Computed values

Calculations on tetragonal La₂Pt₄In₃Ge (P4̄m2) with r2SCAN yield a plasma frequency ωp of 4.09 eV, a √⟨v_F²⟩ of 4.97 ×10⁵ m/s, a ρ0λ product of 15.3 ×10⁻¹⁶ Ω m², a ħω_p,min of 2.88 eV, a maximum plasma energy ħω_p of 4.57 eV and a ρ0λ along the best axis of 12.0 ×10⁻¹⁶ Ω m².
Calculations on tetragonal MnPd₃Au₁₂ (P4/mmm) with r2SCAN yield an abs(m_spin) on Mn (SOC) of 4.36 μ_B.
Measurements on Na2MgCl4 (Pbam) find a refractive index of 1.6 (at 589 nm, greatest principal value). With r²SCAN shifted to the HSE06 gap, we obtain for orthorhombic Na₂MgCl₄ (Pbam) a long-wavelength refractive index of 1.64, an ion-clamped dielectric constant of 2.69, a refractive index n (λ = 589 nm) of 1.66, a long-wavelength Δn of 0.001, a birefringence at 589 nm of 0.001 and an Abbe value of 50.
Calculations on hexagonal Cr₄CP₂ (P6̄2m) with r2SCAN yield an EFG Vzz (C) of -1.01 ×10²¹ V/m² and an asymmetry parameter of the electric field gradient at C of 1.
Calculations on Sr2ScSbO6 (C2/m) with r2SCAN yield a r2SCAN band gap without spin-orbit coupling of 4.45 eV.
Calculations on cubic K₂CaAtO₆ (Fm3̄m) with r2SCAN yield a magnetization of 0.075 T and a spin polarization P at the Fermi energy of -100 %.
Calculations on orthorhombic Sr₂Rh₃Bi₄ (Fmmm) with r²SCAN+rVV10 yield an abs(m_spin) on Rh (SOC) of 0.24 μ_B and a total spin magnetization with SOC of 0.76 μB per formula unit.
Calculations on tetragonal Zr₂Au (I4/mmm) with r2SCAN yield a mean Zr Bader volume of 17.9 Å^3 and a mean Au Bader volume of 25.8 Å^3.
With r2SCAN, we obtain for hexagonal Pr₂Ni₁₂P₇ (P6̄) a reflectivity (450 nm) of 41 %, a reflectivity (550 nm) of 46 %, a reflectivity (633 nm) of 50 % and a reflectivity (650 nm) of 50 %.
With r2SCAN, we obtain for tetragonal Y₂RuPd (P4/mmm) an average interband contribution to Im(ε) in the 800–2500 nm range of 28.
With r2SCAN, we obtain for YTaCo4B4 (P4/mmm) a CIE 1976 lightness of 77, a colour parameter a* of 2, a b* of 3 and a CIELAB chroma of 4.
Calculations on monoclinic Ta₂Nb₂C₃ (C2/m) with r2SCAN yield an imaginary dielectric function ε2 (interband only) at 3 eV of 18 and an imaginary dielectric function ε2 (interband only) at 5 eV of 12.